When a (001) slab of Au$_4$Ag$_3$In$_2$ (thickness t ≈ 8 Å (ordered-cell indices), Sn substitution at the outermost Ag sites) is calculated with SG4, the work function is 4.49 eV.

When a two-dimensional (2D) nanosheet of TaW$_2$S$_3$Se$_3$ (Cm, no. 8) (2 layers thick) is calculated with DFT (r2SCAN) (remark: doubtful), the work function is 5.34 eV.

When Hf$_8$Si (1 0 0) (I4/mmm, no. 139) (t$_{film}$ = 9.3 Å) is calculated with DFT (r2SCAN), the work function is 3.62 eV.

We ran DFT (PBEsol) on the (110) surface of Zr (Fm-3m) (7.9 Å film) and found that its work function is 3.30 eV. When Zr (α, P63/mmc) is measured, the work function is 4.05 eV.

When Mg$_2$Cu (0 1 0) (Fddd, no. 70) (t$_{film}$ = 8.9 Å) is calculated with optB88-vdW, the work function is 3.37 eV.

When Ta$_3$Mo$_3$C$_4$ (1 1 0) (P4mm, no. 99) (t$_{film}$ = 8.8 Å) is calculated with r²SCAN+SOC, the work function is 3.89 eV.

When Rh$_5$CuAl$_6$ (0 0 1) (Immm, no. 71) (t$_{film}$ = 12.8 Å) is calculated with r²SCAN+rVV10+SOC, the work function is 4.86 eV.

We ran hybrid DFT (HSE06) on IrZn$_8$ (1 0 0) (I4/mmm, no. 139) (t$_{film}$ = 8.1 Å) and found that its work function is 3.79 eV.

When the (111) surface of Mn8N (Fm-3m) (8.2 Å film) is calculated with DFT (PBEsol) (remark: doubtful), the work function is 5.19 eV.

We ran vdW-DF3-opt2 on a two-dimensional (2D) nanosheet of RuS and found that its work function is 4.89 eV.

We ran DFT (PBEsol) on Zr$_2$Fe$_3$Si (10$\bar{1}$0) (P6$_3$/mmc, no. 194) (t$_{film}$ = 12.8 Å) and found that its work function is 3.83 eV.

When WMo$_2$Ge$_6$ (0 1 0) (Immm, no. 71) (t$_{film}$ = 16.4 Å) is calculated with DFT (PBEsol), the work function is 4.47 eV.